DFT results

## GaTaO4 (Pnc2)
r2SCAN meta-GGA results
remark: signs depend on the cell's orientation
SHG tensor component d32: -0.12 pm/V

## Al₄BaCaO₈ (No. 44)
r2SCAN meta-GGA results
remark: signs depend on the cell's orientation
SHG tensor component d33: -0.53 pm/V
SHG tensor component d32: 0.48 pm/V
SHG tensor component d31: 0.42 pm/V

## BaN₂O₂Si₂ (No. 36)
r2SCAN meta-GGA results
remark: signs depend on the cell's orientation
SHG tensor component d33: -0.69 pm/V

## Ca5Al6O14 (Cmc21)
r2SCAN meta-GGA results
remark: signs depend on the cell's orientation
SHG tensor component d31: -0.10 pm/V
SHG tensor component d32: 0.08 pm/V
SHG tensor component d33: -0.05 pm/V

## wurtzite BeO (P63mc)
r2SCAN meta-GGA results
remark: signs depend on the cell's orientation
SHG tensor component d33: -0.22 pm/V
SHG tensor component d31: -0.14 pm/V

## chalcopyrite AlCuSe₂
r2SCAN meta-GGA results
remark: signs depend on the cell's orientation
SHG tensor component d14: 1.92 pm/V

## β-CuI (No. 186)
r2SCAN meta-GGA results
remark: signs depend on the cell's orientation
SHG tensor component d33: -0.94 pm/V

## Al₂Cu₂STe₃ (No. 5)
r2SCAN meta-GGA results
remark: signs depend on the cell's orientation
SHG tensor component d16: -5.00 pm/V

## Al₂O₃ (No. 33)
r2SCAN meta-GGA results
remark: signs depend on the cell's orientation
SHG tensor component d33: -0.17 pm/V
SHG tensor component d32: 0.11 pm/V
SHG tensor component d31: 0.09 pm/V

## Na3SbO3 (I-43m)
r2SCAN meta-GGA results
remark: signs depend on the cell's orientation
SHG tensor component d14: -0.29 pm/V

## Cu2MgSiS4 (Pmn21)
r2SCAN meta-GGA results
remark: signs depend on the cell's orientation
SHG tensor component d33: -0.25 pm/V

## ordered Sc₀.₁₂₅Al₀.₈₇₅N (No. 8)
r2SCAN meta-GGA results
remark: signs depend on the cell's orientation
SHG tensor component d11: -0.45 pm/V

## Al₂CaO₆Si (No. 9)
r2SCAN meta-GGA results
remark: signs depend on the cell's orientation
SHG tensor component d33: -0.10 pm/V

## 4H-AlN
r2SCAN meta-GGA results
remark: signs depend on the cell's orientation
SHG tensor component d33: 1.86 pm/V
SHG tensor component d31: 0.20 pm/V

## AlBa₂BiS₅ (No. 36)
r2SCAN meta-GGA results
remark: signs depend on the cell's orientation
SHG tensor component d31: 0.62 pm/V

## Cl₃O₇Pr₃Si₂ (No. 4)
r2SCAN meta-GGA results
remark: signs depend on the cell's orientation
SHG tensor component d16: -1.25 pm/V
SHG tensor component d22: -1.05 pm/V
SHG tensor component d14: -0.75 pm/V
SHG tensor component d23: 0.25 pm/V